DFT results

| Crystal | Case | Functional | Effective coordination number of Y | Average bond length lav of Y [Å] | Effective coordination number of Hf | Average bond length lav of Hf [Å] | Effective coordination number of O | Average bond length lav of O [Å] |
|---|---|---|---|---|---|---|---|---|
| Y-substituted Pbca HfO2 (antipolar orthorhombic), Y/(all cations) = 12.5%, compensating O vacancy site fraction = 3.12% | εxx = εyy = +2% referred to the polar phase's (001) plane, this phase's own lowest-energy orientation, one SQS realization, Hf28Y4O62 | r2SCAN+rVV10 | 6.6 | 2.292 | 6.6 | 2.136 | 3.4 | 2.147 |